First-principles data

We ran r2SCAN on rhombohedral intermetallic SrLaSn6 in R-3m, rhombohedral and found that its real part of the dielectric function at 633 nm is -15 and its imaginary relative permittivity (2nk) at 633 nm is 22.
When TiVW in P-1 is calculated with r2SCAN, the formation energy is 0.02 eV/atom.
When cubic titanium rhodium germanide (Ti4Rh7Ge6) in Im-3m, cubic is calculated with r2SCAN, the number of electrons in occupied 4p states per Ge atom is 2.9 and the occupied Ge 4p band centre relative to E_F is -4.16 eV.
We ran r2SCAN on tetragonal cesium mercury palladium fluoride (Cs2HgPdF6) in I4/mmm, tetragonal and found that its energy above the hull (EAH) is 12 meV/atom, its energy of cohesion is 3.28 eV/atom, its density ρ is 5.90 g/cm3 and its heat of formation with spin-orbit effects included is -2.159 eV/atom.
When tetragonal strontium chromium ruthenium oxide (Sr8Cr3RuO16) in I422, tetragonal is calculated with r2SCAN+U, the number of electrons in occupied 3d states per Cr atom is 4.0, the mean energy of the filled chromium 3d states measured from the valence band edge is -3.21 eV, the number of electrons in occupied 4d states per Ru atom is 5.6, the mean energy of the filled ruthenium 4d states measured from the valence band edge is -4.63 eV, the number of electrons in occupied 2p states per O atom is 5.1 and the mean energy of the filled oxygen 2p states measured from the valence band edge is -2.83 eV.
We ran r2SCAN on tetragonal intermetallic SrAg2Zn4 in I4/mmm, tetragonal and found that its imaginary part of the interband dielectric function at 3 eV is 15 and its imaginary part of the interband dielectric function at 5 eV is 3.3.
We ran r2SCAN on SrZnGa3 in I-4m2 and found that its abs(C_Q) for Zn is 12.7 MHz and its highest-frequency Zn NQR line is 3.80 MHz.
We ran r2SCAN+rVV10 on monoclinic cesium rubidium copper phosphide (CsRb3Cu2P2) in Pm, monoclinic and found that its electron band mass is 0.44 mₑ.
When tetragonal potassium strontium cerium fluoride (K2SrCeF8) in I-4m2, tetragonal is calculated with r2SCAN, the energy above the hull (EAH) is 7 meV/atom, the energy of cohesion is 5.00 eV/atom and the density ρ is 3.87 g/cm3.
When monoclinic cobalt palladium selenide (Co2PdSe4) in C2/m, monoclinic is calculated with r2SCAN, the average Co Bader charge is 0.57 e, the average Pd Bader charge is 0.25 e and the average Se Bader charge is -0.35 e.
When orthorhombic ordered TaW0.25Mo0.75 in Pmmm, orthorhombic is calculated with r2SCAN, the second-order elastic constant C11 is 385 GPa, the second-order elastic constant C12 is 172 GPa, the second-order elastic constant C13 is 172 GPa, the second-order elastic constant C22 is 344 GPa, the second-order elastic constant C23 is 216 GPa and the second-order elastic constant C33 is 345 GPa.
We ran r2SCAN on orthorhombic Zr3Fe4Ge2Si2 in Immm, orthorhombic and found that its electric field gradient V_zz at Si is -2.56 ×10²¹ V/m² and its silicon electric field gradient (EFG) asymmetry parameter is 0.02.
We ran r2SCAN+rVV10 on monoclinic yttrium zinc indium telluride (YZnInTe3) in P2_1/m, monoclinic and found that its formation energy is -0.90 eV/atom.
When ScPd2Si in Cmcm is calculated with r2SCAN, the rigidity modulus is 61.4 GPa, the modulus of elasticity is 162 GPa, the negative ratio of transverse to axial strain is 0.32, the density ρ is 7.47 g/cm3, the bulk modulus of elasticity is 151 GPa and the universal anisotropy factor A_U is 1.4.
We ran r2SCAN on La4Ni3Rh in Pmm2 and found that its number of electrons in occupied 5d states per La atom is 2.3, its occupied La 5d band centre relative to E_F is -2.06 eV, its number of electrons in occupied 4f states per La atom is 0.2, its occupied La 4f band centre relative to E_F is -1.67 eV, its number of electrons in occupied 3d states per Ni atom is 8.9 and its occupied Ni 3d band centre relative to E_F is -1.76 eV.
When monoclinic C17H19NO3 in P2_1, monoclinic is calculated with r2SCAN+rVV10, the energy above the hull (EAH) is 182 meV/atom, the energy of cohesion is 4.90 eV/atom and the density ρ is 1.36 g/cm3.
When trigonal Ge2As2Se5 in P-3m1, trigonal is calculated with r2SCAN+rVV10, the rigidity modulus is 27.8 GPa, the modulus of elasticity is 69.2 GPa, the negative ratio of transverse to axial strain is 0.24, the density ρ is 5.65 g/cm3, the bulk modulus of elasticity is 41.3 GPa and the universal anisotropy factor A_U is 0.79.
We ran r2SCAN+rVV10 on monoclinic thallium strontium uranium selenide (Tl2Sr2USe6) in C2/m, monoclinic and found that its electric field gradient V_zz at Tl is -4.44 ×10²¹ V/m², its thallium electric field gradient (EFG) asymmetry parameter is 0.09, its electric field gradient V_zz at Sr is 2.46 ×10²¹ V/m², its strontium electric field gradient (EFG) asymmetry parameter is 0.05, its abs(C_Q) for Sr is 18.1 MHz and its highest-frequency Sr NQR line is 3.02 MHz.
We ran r2SCAN+rVV10 on BaLaAgTe3 in Cmcm and found that its second-order elastic constant C44 is 3.5 GPa, its second-order elastic constant C55 is 21.1 GPa and its second-order elastic constant C66 is 30.0 GPa.
When hexagonal intermetallic HfNb6Sn6 in P6/mmm, hexagonal is calculated with r2SCAN, the small-sphere absorption in water over the 400–700 nm range is 13 μm²/μm³ and the small-sphere absorption in water over the 700–1350 nm range is 4.5 μm²/μm³.
We ran r2SCAN on monoclinic intermetallic La5Ni4 in C2/m, monoclinic and found that its Ni–Ni nearest-neighbor distance is 2.56 angstrom and its first-neighbor distance r(La–Ni) is 2.80 angstrom.
When tetragonal silver telluride (Ag8Te) in I4/mmm, tetragonal is calculated with r2SCAN, the average Ag Bader charge is 0.03 e and the average Te Bader charge is -0.28 e.
We ran r2SCAN on orthorhombic intermetallic Sr2RhPtGa4 in Amm2, orthorhombic and found that its mean Sr Bader volume is 19.7 Å^3, its mean Rh Bader volume is 23.2 Å^3, its mean Pt Bader volume is 26.4 Å^3 and its mean Ga Bader volume is 20.8 Å^3.
We ran r2SCAN shifted to the HSE06 gap on orthorhombic barium tin oxide (Ba3SnO4) in Pmn2_1, orthorhombic and found that its refractive index in the long-wavelength limit is 2.11, its optical permittivity ε_opt is 4.46, its optical constant n at 589 nm is 2.21, its long-wavelength birefringence is 0.109, its optical anisotropy Δn (589 nm) is 0.136 and its Abbe number is 14.